Sc-Mg-Ru compound Sc6MgRu5 in Immm / DFT-r2SCAN / electron–phonon coupling constant times mean square phonon energy (r2SCAN, including any spin–orbit correction): 128 meV² / ω_log (r2SCAN, with any SOC correction): 17.8 meV
Sc4SiSe3 in I4/mmm / DFT-r2SCAN / electron–phonon coupling constant times mean square phonon energy (r2SCAN, including any spin–orbit correction): 161 meV² / ω_log (r2SCAN, with any SOC correction): 21.1 meV
YZrNi2P2 in P63/mmc / DFT-r2SCAN / electron–phonon coupling constant times mean square phonon energy (r2SCAN, including any spin–orbit correction): 143 meV² / ω_log (r2SCAN, with any SOC correction): 17.0 meV
strontium gallium silicide Sr4GaSi3 in Pmm2 / DFT-r2SCAN / electron–phonon coupling constant times mean square phonon energy (r2SCAN, including any spin–orbit correction): 72 meV² / ω_log (r2SCAN, with any SOC correction): 15.1 meV
Ti2C in Fd-3m / DFT-r2SCAN / electron–phonon coupling constant times mean square phonon energy (r2SCAN, including any spin–orbit correction): 312 meV² / ω_log (r2SCAN, with any SOC correction): 32.2 meV
nickel silicide NiSi2 in Fm-3m / DFT-r2SCAN / electron–phonon coupling constant times mean square phonon energy (r2SCAN, including any spin–orbit correction): 209 meV² / ω_log (r2SCAN, with any SOC correction): 20.2 meV
hafnium indium nitride Hf2InN in P63/mmc / Eliashberg theory (on r2SCAN's linear response, with PBEsol's spin-orbit correction) / electron–phonon coupling constant times mean square phonon energy (r2SCAN, including any spin–orbit correction): 301 meV² / ω_log (r2SCAN, with any SOC correction): 18.9 meV
Nb5W3 in P4/mmm / Eliashberg theory (on r2SCAN's linear response, with PBEsol's spin-orbit correction) / electron–phonon coupling constant times mean square phonon energy (r2SCAN, including any spin–orbit correction): 201 meV² / ω_log (r2SCAN, with any SOC correction): 15.1 meV
fluorite-type PtAl2 in Fm-3m / Eliashberg theory (on r2SCAN's linear response, with PBEsol's spin-orbit correction) / electron–phonon coupling constant times mean square phonon energy (r2SCAN, including any spin–orbit correction): 256 meV² / ω_log (r2SCAN, with any SOC correction): 16.4 meV
barium palladium arsenide BaPd3As in Imma / DFT-r2SCAN / electron–phonon coupling constant times mean square phonon energy (r2SCAN, including any spin–orbit correction): 45 meV² / ω_log (r2SCAN, with any SOC correction): 9.8 meV
calcium aluminum germanide Ca3Al2Ge2 in Immm / DFT-r2SCAN / electron–phonon coupling constant times mean square phonon energy (r2SCAN, including any spin–orbit correction): 120 meV² / ω_log (r2SCAN, with any SOC correction): 17.5 meV / clean-limit depairing current density: 0.00 MA/cm²
lanthanum bismuth selenide La4BiSe3 in Pmmm / Eliashberg theory (on r2SCAN's linear response, with PBEsol's spin-orbit correction) / electron–phonon coupling constant times mean square phonon energy (r2SCAN, including any spin–orbit correction): 59 meV² / ωln: 10.5 meV
lanthanum palladium antimonide LaPd4Sb2 in P42/mnm / Eliashberg theory (on r2SCAN's linear response, with PBEsol's spin-orbit correction) / electron–phonon coupling constant times mean square phonon energy (r2SCAN, including any spin–orbit correction): 59 meV² / ω_log (r2SCAN, with any SOC correction): 9.8 meV
YMg4Pd in Pmma / DFT-r2SCAN / electron–phonon coupling constant times mean square phonon energy (r2SCAN, including any spin–orbit correction): 99 meV² / ω_log (r2SCAN, with any SOC correction): 13.6 meV
niobium molybdenum boride Nb2MoB2 in P4/mbm / DFT-r2SCAN / electron–phonon coupling constant times mean square phonon energy (r2SCAN, including any spin–orbit correction): 343 meV² / ω_log (r2SCAN, with any SOC correction): 31.3 meV
Sc5SiSe5 in C2/m / DFT-r2SCAN / electron–phonon coupling constant times mean square phonon energy (r2SCAN, including any spin–orbit correction): 113 meV² / ω_log (r2SCAN, with any SOC correction): 22.3 meV / clean-limit depairing current density: 0.00 MA/cm²
Y2HgTe in Cmcm / Eliashberg theory (on r2SCAN's linear response, with PBEsol's spin-orbit correction) / electron–phonon coupling constant times mean square phonon energy (r2SCAN, including any spin–orbit correction): 59 meV² / ωln: 8.7 meV
scandium indium sulfide Sc8InS4 in I4/m / DFT-r2SCAN / electron–phonon coupling constant times mean square phonon energy (r2SCAN, including any spin–orbit correction): 81 meV² / ω_log (r2SCAN, with any SOC correction): 17.5 meV
Li4BaPd2 in P42/mnm / DFT-r2SCAN / electron–phonon coupling constant times mean square phonon energy (r2SCAN, including any spin–orbit correction): 136 meV² / ω_log (r2SCAN, with any SOC correction): 12.4 meV
Mg-Ag-In compound Mg4Ag5In in P4/mmm / DFT-r2SCAN / electron–phonon coupling constant times mean square phonon energy (r2SCAN, including any spin–orbit correction): 70 meV² / ω_log (r2SCAN, with any SOC correction): 9.3 meV
D011 NiAl3 / DFT-r2SCAN / electron–phonon coupling constant times mean square phonon energy (r2SCAN, including any spin–orbit correction): 255 meV² / ωln: 23.8 meV
thorium cobalt germanide ThCoGe2 in Cmcm / Eliashberg theory (on r2SCAN's linear response, with PBEsol's spin-orbit correction) / electron–phonon coupling constant times mean square phonon energy (r2SCAN, including any spin–orbit correction): 123 meV² / ω_log (r2SCAN, with any SOC correction): 13.7 meV
zirconium molybdenum phosphide ZrMoP in P-62m / DFT-r2SCAN / electron–phonon coupling constant times mean square phonon energy (r2SCAN, including any spin–orbit correction): 210 meV² / ω_log (r2SCAN, with any SOC correction): 23.8 meV
tin antimonide SnSb3 in R-3m / Eliashberg theory (on r2SCAN's linear response, with PBEsol's spin-orbit correction) / electron–phonon coupling constant times mean square phonon energy (r2SCAN, including any spin–orbit correction): 52 meV² / ω_log (r2SCAN, with any SOC correction): 8.6 meV